Q: What does r2SCAN+rVV10 give for the reaction SiH3CH3(g) → SiH2CH3* + H* (dissociative adsorption) at two top atoms that surface each other across a trough (bare Si and bare Si) on otherwise hydrogen-covered silicon (110) surface (surface cell area 1.25 nm²) (remark: not checked against measurements)?
A: The adsorption energy before reaction (negative if bound) is -0.25 eV and the E(product) − E(separated reactants) is -2.40 eV.

Q: What does rev-vdW-DF2//r2SCAN+rVV10 give for the etch step (*O)3SiF + PF3(g) → (*O)2SiF2 + *OPF2 (PF3 breaking the Si-O back bond) on OH-terminated SiO$_{2}$(101) (α-cristobalite, single silanols, 4.9 OH nm⁻²) (1.63 nm² supercell) (remark: not checked against measurements)?
A: The reactant adsorption energy (negative if bound) is -0.26 eV and the energy change on forming the product from the separated reactants is 0.62 eV.